Q: What does PBEsol give for Sr2MnReSi2 (P-4m2)?
A: The incompressibility is 25 GPa.

Q: What does r2SCAN give for Cr2CoNi5 (I4/mmm) (remark: doubtful)?
A: The incompressibility is 190 GPa.

Task: estimate the PBEsol result for Co3Cu (P4/mmm).
Answer: incompressibility 215 GPa

Q: What does PET-OMAD-S (machine-learned potential) give for Sc10Sb5As3Se2 (Pm)?
A: The incompressibility is 76 GPa.

Task: estimate the PBEsol result for Fe6Ga2B (P-62m).
Answer: incompressibility 163 GPa

Task: estimate the PET-OMat-S (machine-learned potential) result for CsRbMgFeH6 (P3m1).
Answer: incompressibility 21 GPa

Q: What does PET-MAD-S 1.6 (machine-learned potential) give for Sr2Ir2Si5Ge (Amm2)?
A: The incompressibility is 99 GPa.

Q: What does PET-MAD-S 1.6 (machine-learned potential) give for PoSe3 (Im-3m)?
A: The incompressibility is 66 GPa.

Task: estimate the PBEsol result for YHf2Rh3 (P4/mmm).
Answer: incompressibility 150 GPa

Q: What does PET-OMat-S (machine-learned potential) give for V2MoMn (Fm-3m)?
A: The incompressibility is 215 GPa.

Task: estimate the EAM (force field) result for Ta6CuPd3 (Amm2).
Answer: incompressibility 159 GPa

Q: What does PET-OMAD-S (machine-learned potential) give for In2GaBP4 (Pmm2)?
A: The incompressibility is 82 GPa.

Task: estimate the PBEsol result for Ga5Al2Sb7 (I-4m2).
Answer: incompressibility 52 GPa

Task: estimate the r2SCAN result for Cd3Al2GaAs3Se3 (Cm).
Answer: incompressibility 62 GPa

Q: What does PBEsol give for BaAs2Te2Se6 (P-1)?
A: The incompressibility is 21 GPa.

Task: estimate the MACE-MPA-0 (machine-learned potential) result for Fe2S3N (Pm).
Answer: incompressibility 165 GPa

Q: What does PET-MAD-S 1.6 (machine-learned potential) give for ZnCd5Se3Te2S (Pm)?
A: The incompressibility is 46 GPa.

Task: estimate the PET-MAD-S 1.6 (machine-learned potential) result for ZrIr2Si (Cmcm).
Answer: incompressibility 217 GPa

Task: estimate the EAM (force field) result for MoCo2Al (Fm-3m).
Answer: incompressibility 137 GPa

Q: What does PBEsol give for Sc2Cu3 (I4/mmm)?
A: The incompressibility is 107 GPa.

Q: What does r2SCAN give for Cs3K3Te2SSe3 (R3)?
A: The incompressibility is 14 GPa.

Q: What does r2SCAN give for L12 SnNi3?
A: The incompressibility is 186 GPa.

Task: estimate the SevenNet-0 (machine-learned potential) result for FePd2Cu (P4/mmm) (remark: doubtful: it relaxed to a cell whose proportions differ from the given one's by over 8%).
Answer: incompressibility 138 GPa

Task: estimate the PET-OMat-S (machine-learned potential) result for SrPb4Se4S (Immm).
Answer: incompressibility 46 GPa